compound	symmetry	functional	result
CsRbC$_2$	Pnma, orthorhombic	DFT-r2SCAN	mean Bader effective charge Q$_B$ of Cs 0.80 e; mean Bader effective charge Q$_B$ of Rb 0.80 e; mean Bader effective charge Q$_B$ of C -0.80 e
RhPtCuGa	F$\bar{4}$3m, cubic	DFT-r2SCAN	mean Bader effective charge Q$_B$ of Rh -0.33 e; mean Bader effective charge Q$_B$ of Pt -0.77 e; mean Bader effective charge Q$_B$ of Cu 0.31 e; mean Bader effective charge Q$_B$ of Ga 0.80 e
Ba2FeScO5	Cmc21	r2SCAN+U	mean Bader effective charge Q$_B$ of Ba 1.55 e; mean Bader effective charge Q$_B$ of Fe 1.73 e; mean Bader effective charge Q$_B$ of Sc 2.03 e; mean Bader effective charge Q$_B$ of O -1.37 e
La$_2$ZnMoO$_6$	P$\bar{1}$, triclinic	r2SCAN+U	mean Bader effective charge Q$_B$ of La 2.14 e; mean Bader effective charge Q$_B$ of Zn 1.38 e; mean Bader effective charge Q$_B$ of Mo 2.28 e; mean Bader effective charge Q$_B$ of O -1.32 e